Computed values

1. beta-Ge3N4 (P6_3/m), +1% isotropic strain within the (0001) plane: HSE06@PBE calculated smallest direct gap 3.357 eV